Formula	Symmetry	Case	Functional	Result
cubic Tl₂Pt₂O₇	#227	start: r²SCAN, carriers: both	G0W0 from r²SCAN, with spin-orbit coupling where it matters, at 300 K	G0W0 electron density-of-states effective mass 0.46 m₀; p-type DOS effective mass md* at the G₀W₀ level 1.39 m₀
tetragonal Mg₃CdZn₂As₄	#105	start: r²SCAN, carriers: electrons	G0W0 from r²SCAN, with spin-orbit coupling where it matters, at 300 K	G0W0 electron density-of-states effective mass 0.08 m₀